First-principles data

With HSE06, we obtain for Ti3Y2O9 in No. 62 a calculated E_g (direct) of 3.91 eV and a calculated energy gap including spin-orbit interaction of 3.88 eV.

With r2SCAN, we obtain for Ga4RuCo3 in No. 47 an electric field gradient V_zz at Ru of -1.49 ×10²¹ V/m², an asymmetry parameter of the electric field gradient at Ru of 0.46, a magnitude of e²qQ/h at the Ru site of 16.6 MHz and a highest Ru NQR frequency of 4.78 MHz.

With r²SCAN+U, we obtain for Li2MgCr3S6O24 in No. 1 a formation energy from the elements of -1.90 eV per atom.

With r2SCAN, we obtain for IrFe2Ta in No. 123 an interband ε_2 at 3 eV of 20 and an interband ε_2 at 5 eV of 12.